Simulation summary

- tetragonal AuCu$_{2}$ (space group I4/mmm), Ag on the Au site (Ag$_{\mathrm{Au}}$), 6.25% Ag: MVS D(E) averaged from about 0.4 eV below to about 0.4 eV above E$_{F}$ 0.293 states/eV per atom
- In5AsSb4 (space group I-4), (100) surface, 20.3 Å film: r²SCAN calculated band gap E$_{g}$ 0.70 eV
- CaLa5 (space group P4/mmm), (110) surface, 10.3 Å film: MACE-MPA-0 (machine-learned potential) specific surface energy 0.60 J/m^2
- monoclinic Zr$_{6}$C$_{5}$ (space group C2/m), B on the C site (B$_{\mathrm{C}}$) (site 1 of 3), 1 in 15: LDA D(E) averaged from about 0.4 eV below to about 0.4 eV above E$_{F}$ 0.311 states/eV per atom